We ran r2SCAN on KPu2O7 (Cmmm) and found that its calculated electronic band gap is 0.00 eV. When Ti3Au2Al (P4/mmm) is calculated with r2SCAN, the mean Ti Bader volume is 11.7 Å3, the mean Au Bader volume is 22.5 Å3 and the mean Al Bader volume is 19.9 Å3. When La₂Co₃Ga (Fmmm, no. 69) is calculated with r2SCAN, the number of 4s electrons per gallium atom in filled states is 1.3, the DOS-weighted average of E − EF over occupied Ga 4s states is -6.47 eV, the number of 4p electrons per gallium atom in filled states is 2.3 and the DOS-weighted average of E − EF over occupied Ga 4p states is -2.20 eV. When Hf₂Ir₃Zn₂ (C2/m, no. 12) is calculated with r2SCAN, the calculated Eg^SOC is 0.00 eV.